Simulation summary

Compound  System  Functional  Remark  Result
bare (110) face of copper  tricarbonyl(trimethylenemethane)ruthenium adsorbed on a full inhibitor layer of (dimethylamino)trimethylsilane (bound by SiMe3(NMe2) → SiC5H14N* + ½ H2; 1.9 per nm²), less one molecule per cell,, 1.08 nm² cell  transition-state theory on rev-vdW-DF2//r2SCAN+rVV10  not checked against measurements; with estimated vibrations  Arrhenius activation energy of molecular desorption at 250 °C 1.49 eV; 150 °C rate constant for desorption as the intact molecule, as log10(k/s⁻¹) 0.3; 250 °C rate constant for desorption as the intact molecule, as log10(k/s⁻¹) 3.8; 350 °C rate constant for desorption as the intact molecule, as log10(k/s⁻¹) 6.0
amorphous HfO2 with 6.7 OH per nm², carrying the product of Ru(tmm)(CO)3 → Ru(tmm)(CO)2* + CO  H2 adsorbed, 1.19 nm² cell  transition-state theory on HSE06-D3(BJ)//r2SCAN+rVV10  not checked against measurements; one patch of a glass that a learned potential made  Arrhenius activation energy of molecular desorption at 250 °C 0.07 eV; 150 °C rate constant for desorption as the intact molecule, as log10(k/s⁻¹) 12.2; 250 °C rate constant for desorption as the intact molecule, as log10(k/s⁻¹) 12.3; 350 °C rate constant for desorption as the intact molecule, as log10(k/s⁻¹) 12.4; 450 °C rate constant for desorption as the intact molecule, as log10(k/s⁻¹) 12.5
bare (0001) face of ruthenium  tricarbonyl(trimethylenemethane)ruthenium adsorbed on a full inhibitor layer of p-toluidine (bound by toluidine → C7H8N* + ½ H2; 1.9 per nm²), less one molecule per cell,, 1.57 nm² cell  transition-state theory on r2SCAN+rVV10  not checked against measurements; with estimated vibrations  Arrhenius activation energy of molecular desorption at 250 °C 4.03 eV; log10 of the frequency factor for molecular desorption in s⁻¹ at 250 °C 18.2; 150 °C rate constant for desorption as the intact molecule, as log10(k/s⁻¹) -29.9; 250 °C rate constant for desorption as the intact molecule, as log10(k/s⁻¹) -20.7; 350 °C rate constant for desorption as the intact molecule, as log10(k/s⁻¹) -14.5
amorphous SiO₂ surface bearing 4.1 OH groups per nm²  dicarbonyl(methylcyclopentadienyl)(nitrosyl)molybdenum adsorbed on a full inhibitor layer of (dimethylamino)trimethylsilane (bound by SiMe3(NMe2) + H* → SiC3H9* + C2H7N; 2.8 per nm²), less one molecule per cell,, 1.45 nm² cell  transition-state theory on HSE06-D3(BJ)//r2SCAN+rVV10  not checked against measurements; one patch of a glass that a learned potential made; the slab has a lower form; with estimated vibrations  Arrhenius activation energy of molecular desorption at 250 °C 0.69 eV; 150 °C rate constant for desorption as the intact molecule, as log10(k/s⁻¹) 9.7; 250 °C rate constant for desorption as the intact molecule, as log10(k/s⁻¹) 11.3; 350 °C rate constant for desorption as the intact molecule, as log10(k/s⁻¹) 12.3
bare (110) face of tungsten  bis(ethylcyclopentadienyl)ruthenium adsorbed on a full inhibitor layer of aniline (bound by aniline → C6H6N* + ½ H2; 2.7 per nm²), 1.48 nm² cell  transition-state theory on r2SCAN+rVV10  not checked against measurements; with estimated vibrations  Arrhenius activation energy of molecular desorption at 250 °C 0.91 eV; log10 of the frequency factor for molecular desorption in s⁻¹ at 250 °C 18.2; 150 °C rate constant for desorption as the intact molecule, as log10(k/s⁻¹) 7.3; 250 °C rate constant for desorption as the intact molecule, as log10(k/s⁻¹) 9.4; 350 °C rate constant for desorption as the intact molecule, as log10(k/s⁻¹) 10.8
bare TiN(100)  bis(ethylcyclopentadienyl)ruthenium adsorbed on a full inhibitor layer of imidazole (bound by imidazole → C3H3N2* + ½ H2; 3.9 per nm²), 1.78 nm² cell  transition-state theory on optB88-vdW//r2SCAN+rVV10  not checked against measurements; with estimated vibrations  Arrhenius activation energy of molecular desorption at 250 °C 1.02 eV; 150 °C rate constant for desorption as the intact molecule, as log10(k/s⁻¹) 6.1; 250 °C rate constant for desorption as the intact molecule, as log10(k/s⁻¹) 8.4; 350 °C rate constant for desorption as the intact molecule, as log10(k/s⁻¹) 10.0